Calculated properties

| compound | symmetry | case | theory | result |
|---|---|---|---|---|
| Co1 Mn1 | No. 156 | - | TPSS | net magnetization 0.8 Bohr magnetons per atom |
| triiron boride | No. 121 | +1.5% (001) biaxial strain | PBEsol | volume 9 Å³/atom |
| TiTe3 | P4/mmm | -1% biaxial strain in the (110) plane | PBEsol | out-of-plane strain ε$_{⊥}$ for the (110) orientation 0.394 % |
| F2 H4 K3 Rb3 | No. 5 | - | r²SCAN+D4+SOC | direction-averaged hole mass m$_{h}$ (harmonic mean) 1.522 m0 |